Li2Ta2SeS3 (space group No. 156)
functional: MACE-MPA-0 (machine-learned potential)
isotropic shear modulus μ (Hill approximation): 43.67 GPa
E_Hill: 107.7 GPa
C11: 168.1 GPa
C12: 64.07 GPa
C13: 21.90 GPa
C33: 94.58 GPa

MgCu2TiTe4 (space group No. 121)
functional: DFT (PBEsol)
isotropic shear modulus μ (Hill approximation): 11.28 GPa
E_Hill: 31.58 GPa
C11: 63.53 GPa
C12: 47.61 GPa
C13: 46.46 GPa

MnCo3 (space group No. 187)
functional: PET-OMat-S (machine-learned potential)
isotropic shear modulus μ (Hill approximation): 105.5 GPa
E_Hill: 213.1 GPa
C11: 239.0 GPa
C12: 28.27 GPa
C13: -27.69 GPa
C33: 233.2 GPa

PbMgSSe (space group R-3m)
functional: PET-MAD-S 1.6 (machine-learned potential)
isotropic shear modulus μ (Hill approximation): 34.09 GPa
E_Hill: 86.03 GPa
C11: 95.62 GPa
C12: 36.40 GPa
C13: 42.00 GPa
C33: 112.9 GPa

Ag2In2SnSb (space group No. 160)
functional: MACE-MPA-0 (machine-learned potential)
isotropic shear modulus μ (Hill approximation): 8.94 GPa
E_Hill: 25.23 GPa
C11: 54.06 GPa
C12: 38.38 GPa
C13: 45.11 GPa
C33: 61.88 GPa

MoCo4Al5 (space group No. 123)
functional: PET-OMat-S (machine-learned potential)
isotropic shear modulus μ (Hill approximation): 90.02 GPa
E_Hill: 231.1 GPa
C11: 265.0 GPa
C12: 135.9 GPa
C13: 143.1 GPa
C33: 231.5 GPa

Ag3AuO6 (space group No. 1)
functional: DFT (r2SCAN)
isotropic shear modulus μ (Hill approximation): 39.33 GPa
E_Hill: 103.8 GPa
Voigt-Reuss-Hill Poisson ratio ν_VRH: 0.319
polycrystalline longitudinal elastic wave velocity vl: 4.286 km s⁻¹
shear sound speed (polycrystalline): 2.211 km s⁻¹

Co4NiAl5 (space group P4/mmm)
functional: EAM (force field)
isotropic shear modulus μ (Hill approximation): 28.40 GPa
E_Hill: 79.16 GPa
C11: 136.7 GPa
C12: 121.3 GPa
C13: 120.8 GPa
C33: 125.7 GPa

Ca2CrRh3 (space group No. 166)
functional: SevenNet-0 (machine-learned potential)
isotropic shear modulus μ (Hill approximation): 21.96 GPa
E_Hill: 61.75 GPa
C11: 150.3 GPa
C12: 89.25 GPa
C13: 88.67 GPa
C33: 148.5 GPa

Sr3NbN3 (space group Cmcm)
functional: PET-OMat-S (machine-learned potential)
isotropic shear modulus μ (Hill approximation): 36.64 GPa
E_Hill: 93.16 GPa
Voigt-Reuss-Hill Poisson ratio ν_VRH: 0.271
polycrystalline longitudinal elastic wave velocity vl: 5.023 km s⁻¹
shear sound speed (polycrystalline): 2.815 km s⁻¹
Debye temperature derived from elastic moduli: 341.3 K

Ta3W2CN4 (space group No. 156)
functional: PET-OMat-S (machine-learned potential)
isotropic shear modulus μ (Hill approximation): 202.6 GPa
E_Hill: 508.1 GPa
C11: 629.6 GPa
C12: 198.8 GPa
C13: 186.0 GPa
C33: 702.4 GPa

TlVN2 (space group Fd-3m)
functional: PET-MAD-S 1.6 (machine-learned potential)
isotropic shear modulus μ (Hill approximation): 26.68 GPa
E_Hill: 74.07 GPa
C11: 130.6 GPa
C12: 100.5 GPa
C44: 39.06 GPa
Voigt-Reuss-Hill Poisson ratio ν_VRH: 0.388

Cu2Pb2PBi3 (space group No. 5)
functional: PET-MAD-S 1.6 (machine-learned potential)
isotropic shear modulus μ (Hill approximation): 10.03 GPa
E_Hill: 28.08 GPa
Voigt-Reuss-Hill Poisson ratio ν_VRH: 0.399
polycrystalline longitudinal elastic wave velocity vl: 2.676 km s⁻¹
shear sound speed (polycrystalline): 1.096 km s⁻¹
Debye temperature derived from elastic moduli: 119.1 K

Ti2Mg5 (space group No. 166)
functional: MACE-MPA-0 (machine-learned potential)
isotropic shear modulus μ (Hill approximation): 16.99 GPa
E_Hill: 45.99 GPa
C11: 90.71 GPa
C12: 47.80 GPa
C13: 24.80 GPa
C33: 95.80 GPa

Mn4Fe3Ni (space group I4/mmm)
functional: DFT (PBEsol)
isotropic shear modulus μ (Hill approximation): 93.28 GPa
E_Hill: 243.7 GPa
C11: 379.7 GPa
C12: 65.88 GPa
C13: 181.4 GPa
C33: 268.0 GPa

SrScAgTe3 (space group No. 11)
functional: MACE-MPA-0+D3(BJ) (machine-learned potential)
remark: doubtful: it relaxed to a cell whose proportions differ from the given one's by over 8%
isotropic shear modulus μ (Hill approximation): 21.49 GPa
E_Hill: 54.62 GPa
Voigt-Reuss-Hill Poisson ratio ν_VRH: 0.271
polycrystalline longitudinal elastic wave velocity vl: 3.340 km s⁻¹
shear sound speed (polycrystalline): 1.871 km s⁻¹
Debye temperature derived from elastic moduli: 203.9 K

Ca3Ag2Sn (space group No. 123)
functional: DFT (PBEsol)
remark: doubtful
isotropic shear modulus μ (Hill approximation): 23.85 GPa
C11: 66.58 GPa
C12: 30.87 GPa
C33: 62.08 GPa
Voigt-Reuss-Hill Poisson ratio ν_VRH: 0.273
polycrystalline longitudinal elastic wave velocity vl: 3.904 km s⁻¹

fluorite-type palladium dihydride
functional: DFT (PBEsol)
isotropic shear modulus μ (Hill approximation): 26.60 GPa
E_Hill: 75.85 GPa
Voigt-Reuss-Hill Poisson ratio ν_VRH: 0.426
polycrystalline longitudinal elastic wave velocity vl: 4.951 km s⁻¹
shear sound speed (polycrystalline): 1.780 km s⁻¹
Debye temperature derived from elastic moduli: 312.5 K

ZrSeS4 (space group No. 10)
functional: rev-vdW-DF2
isotropic shear modulus μ (Hill approximation): 23.52 GPa
E_Hill: 57.86 GPa
Voigt-Reuss-Hill Poisson ratio ν_VRH: 0.230

Hf2ScN (space group No. 194)
functional: PET-OMat-S (machine-learned potential)
isotropic shear modulus μ (Hill approximation): 63.20 GPa
E_Hill: 159.6 GPa
C11: 222.6 GPa
C12: 70.78 GPa
C13: 50.70 GPa
C33: 218.6 GPa

MgVRh4Ga2 (space group No. 123)
functional: MACE-MPA-0 (machine-learned potential)
isotropic shear modulus μ (Hill approximation): 61.98 GPa
E_Hill: 165.6 GPa
C11: 271.1 GPa
C12: 90.98 GPa
C13: 144.1 GPa
C33: 213.7 GPa

BaSrPb2Se4 (space group No. 10)
functional: SOGGA
isotropic shear modulus μ (Hill approximation): 25.70 GPa
E_Hill: 65.57 GPa
Voigt-Reuss-Hill Poisson ratio ν_VRH: 0.276
polycrystalline longitudinal elastic wave velocity vl: 3.556 km s⁻¹
shear sound speed (polycrystalline): 1.978 km s⁻¹

Mg2Cd2ZnS5 (space group No. 1), P1 atomic arrangement with 60% mixed pairs
functional: PET-OMAD-S+D3(BJ) (machine-learned potential)
isotropic shear modulus μ (Hill approximation): 18.31 GPa
E_Hill: 50.22 GPa
highest Gamma-point phonon wavenumber of the calculated cell: 371.3 cm^-1
energy relative to the Cm ordering: -1.919 meV atom⁻¹
Voigt-Reuss-Hill Poisson ratio ν_VRH: 0.372
polycrystalline longitudinal elastic wave velocity vl: 4.878 km s⁻¹

InGaAl8As4Bi6 (space group No. 6)
functional: PET-MAD-S 1.6 (machine-learned potential)
isotropic shear modulus μ (Hill approximation): 26.85 GPa
E_Hill: 68.41 GPa
Voigt-Reuss-Hill Poisson ratio ν_VRH: 0.274
polycrystalline longitudinal elastic wave velocity vl: 3.916 km s⁻¹
shear sound speed (polycrystalline): 2.186 km s⁻¹
Debye temperature derived from elastic moduli: 236.2 K

CsGeBiI6 (space group No. 149)
functional: DFT (r2SCAN)
isotropic shear modulus μ (Hill approximation): 3.55 GPa
E_Hill: 9.45 GPa
C11: 18.27 GPa
C12: 8.84 GPa
C13: 7.42 GPa

Ba2TaGeO6 (space group No. 123)
functional: MACE-MPA-0 (machine-learned potential)
isotropic shear modulus μ (Hill approximation): 69.54 GPa
E_Hill: 173.7 GPa
C11: 243.9 GPa
C12: 74.85 GPa
C13: 77.30 GPa
C33: 132.9 GPa

Mg2Ti3GaO8 (space group No. 166)
functional: SevenNet-0 (machine-learned potential)
isotropic shear modulus μ (Hill approximation): 53.00 GPa
E_Hill: 142.6 GPa
C11: 210.8 GPa
C12: 116.4 GPa
C13: 113.2 GPa
C33: 288.3 GPa

Zr2MnIn (space group No. 123)
functional: PET-OMat-S (machine-learned potential)
isotropic shear modulus μ (Hill approximation): 34.61 GPa
E_Hill: 93.51 GPa
C11: 199.7 GPa
C12: 64.05 GPa
C13: 74.61 GPa
C33: 130.6 GPa

SrAg3 (space group No. 166)
functional: PET-OMat-S (machine-learned potential)
isotropic shear modulus μ (Hill approximation): 15.25 GPa
E_Hill: 40.13 GPa
C11: 82.54 GPa
C12: 40.95 GPa
C13: 15.81 GPa
C33: 43.89 GPa

CaLaIrAu (space group No. 38)
functional: PET-OMat-S (machine-learned potential)
isotropic shear modulus μ (Hill approximation): 26.60 GPa
E_Hill: 70.59 GPa
Voigt-Reuss-Hill Poisson ratio ν_VRH: 0.327
polycrystalline longitudinal elastic wave velocity vl: 3.304 km s⁻¹
shear sound speed (polycrystalline): 1.676 km s⁻¹
Debye temperature derived from elastic moduli: 191.5 K

Cd3Hg2SSe4 (space group No. 160)
functional: MACE-MPA-0 (machine-learned potential)
isotropic shear modulus μ (Hill approximation): 12.69 GPa
E_Hill: 34.43 GPa
C11: 61.78 GPa
C12: 31.03 GPa
C13: 27.05 GPa
C33: 66.65 GPa

NaBaVF6 (space group No. 149)
functional: SevenNet-l3i5 (machine-learned potential)
isotropic shear modulus μ (Hill approximation): 17.01 GPa
E_Hill: 45.29 GPa
C11: 66.25 GPa
C12: 36.12 GPa
C13: 36.15 GPa
C33: 55.63 GPa